Computed values

Task: estimate the r2SCAN+rVV10 result for ordered Cd0.2Zn0.8Se0.2Te0.8 [Imm2].
Answer: mean electron effective mass 0.11 m_e

Task: estimate the PBEsol result for Mg3SnSi2O8 [C2/m] (biaxially strained by +1% in the (100) plane).
Answer: mean electron effective mass 2.58 m_e

Q: What does PBEsol give for y-Y2Si2O7 (biaxially strained by +2% in the (001) plane)?
A: The mean electron effective mass is 0.47 m_e.

Task: estimate the r²SCAN result for ordered BaCl1.5Br0.5 [P-3m1].
Answer: mean electron effective mass 0.46 m_e